Compound  Case  Functional  Result
transition state for the gas-phase protolysis reaction B(CH3)3 + CH3OH → B(CH3)2(OCH3) + CH4  on the singlet surface  ωB97X-D3(BJ)  interatomic distance R(B-C) of the cleaving bond 1.82 angstrom; breaking-bond B-C MBO 0.73; interatomic distance R(H-O) of the cleaving bond 1.23 angstrom; breaking-bond H-O MBO 0.43; d(B–O) of the forming bond 1.61 angstrom; MBO of the forming B–O bond 0.68
homogeneous gas reaction in which BCl2CH2CH3 and Zn(C2H5)2 swap ligands to yield BCl(CH2CH3)2 and Zn(C2H5)Cl  -  ωB97X-D3(BJ)  B-C bond length in the first product (bond formed by the reaction) 1.57 angstrom; B–C Mayer bond order in the first product (new bond) 1.14; Hirshfeld atomic charge of boron in product 1 0.19 e; new Zn–Cl bond length in the second product 2.11 angstrom; Zn–Cl Mayer bond order in the second product (new bond) 1.02; charge on the zinc centre in the second product by Hirshfeld partitioning 0.50 e